Simulation summary

1. single Rh atom adsorbed on Si(111) with a monolayer of H (one atop each top-layer Si atom): r2SCAN+rVV10 (remark: it lies within the top layers, so is no ordinary adatom; may depend on the cell and k-mesh) distance to the nearest Si atom (at its lowest site) 2.34 Å, height above the clean surface's outermost atom (at its lowest site) -1.41 Å, magnitude of its Hirshfeld spin moment (at its lowest site) 0.13 μB